Computed values

Cs2CoO3 in Cmcm | r2SCAN+U | modulus of elasticity in shear 14 GPa | modulus of elasticity 36 GPa
CuGeAs2 in #122 | r2SCAN | mean atomic volume 21.3 Å³/atom
δ′-dititanium nitride | r2SCAN (remark: −2.70 eV on another face) | r²SCAN ΔE_ads(Cl) -2.96 eV
Ag40TiSi7O32 in #8 | r2SCANh | calculated E_gap with SO coupling 1.56 eV | calculated density 7.41 g/cm3 | energy relative to the most stable decomposition products 8 meV atom⁻¹
CuPt5S8 (copper platinum sulfide) in #216 | PBEsol | mean atomic volume 17.4 Å³/atom
MgSiSbP in #24 | r2SCAN | calculated density 3.41 g/cm3 | energy relative to the most stable decomposition products 123 meV atom⁻¹ | energy of cohesion 3.34 eV atom⁻¹
CePd2Al in Pnma | r2SCAN | calculated density 8.10 g/cm3 | energy relative to the most stable decomposition products -6 meV atom⁻¹ | energy of cohesion 4.81 eV atom⁻¹ | electronic density of states at the Fermi level N(E_F) 0.64 per eV per atom
intermetallic Ba2Pt3 in #166 | r2SCAN | modulus of elasticity in shear 24 GPa | modulus of elasticity 63 GPa
intermetallic Pr3MgIn2 in #164 | r2SCAN | bulk modulus B_0 49 GPa
LaGaSe2 (lanthanum gallium selenide) in #6, (010) slab | r2SCAN+rVV10 (remark: a learned potential puts a cut that couldn't be used 0.07 J/m² lower) | semi-local DFT electron affinity (EA) 3.91 eV | ionization potential (semilocal DFT) 4.66 eV
tetragonal TlInTe2 in I4/mcm | HSE06 with spin-orbit coupling where it matters, at 300 K | HSE06 hole DOS mass 0.50 m_0
Bi3Ga5O12 (bismuth gallium oxide) in #230, interstitial nickel atom | the study of a defect (r2SCAN, against HSE06's band edges) | ΔH_f of the defect at E_F = E_VBM + E_g/2 in its most favorable growth limit 3.18 eV | interstitial formation energy at mid-gap (elemental reference) 2.86 eV